Pt₄Ge₅ in Cmc2₁, #36
functional: DFT-r2SCAN
net magnetic moment: 0.0 μB/atom

ordered In₀.₆Ga₀.₄Sb in I-4m2, #119
functional: r2SCAN+rVV10
net magnetic moment: 0.0 μB/atom

ordered Rb₀.₇₅Li₀.₂₅BF₄ in Pm, #6
functional: DFT-r2SCAN
net magnetic moment: 0.0 μB/atom

RbLa2C6O6N6Cl in P63/m
functional: r2SCAN+rVV10
net magnetic moment: 0.0 μB/atom

AgBiRuO4 in Pnma
functional: r2SCAN+rVV10
net magnetic moment: 0.0 μB/atom

ScBe₄Al in F-43m, #216
functional: DFT-r2SCAN
net magnetic moment: 0.0 μB/atom

Al₂Mo₄O₉ in P321, #150
functional: r2SCAN+U
net magnetic moment: 0.0 μB/atom

Pb₃Se₄ in C2/m, #12
functional: r2SCAN+rVV10
net magnetic moment: 0.0 μB/atom

AgBi₃ in Pm, #6
functional: r2SCAN+rVV10
net magnetic moment: 0.0 μB/atom

V₇Mn₈Ge in Pm-3m, #221
functional: DFT-r2SCAN
net magnetic moment: 0.3 μB/atom

Sc₂GaN₃ in P2/m, #10
functional: DFT-r2SCAN
net magnetic moment: 0.0 μB/atom

Mn₇Se₈ in P-4m2, #115
functional: DFT-r2SCAN
remark: the magnetic order is undecided
net magnetic moment: 0.2 μB/atom

Ba₃Ru₂P₄ in Immm, #71
functional: DFT-r2SCAN
net magnetic moment: 0.0 μB/atom

BaMnPd₆ in Fm-3m, #225
functional: DFT-r2SCAN
net magnetic moment: 0.0 μB/atom

Rb₂K₂ZrPo₄ in P4/nmm, #129
functional: DFT-r2SCAN
remark: the magnetic order is undecided
net magnetic moment: 0.0 μB/atom

Cu₂GeMoO₆ in P-1, #2
functional: DFT-r2SCAN
net magnetic moment: 0.0 μB/atom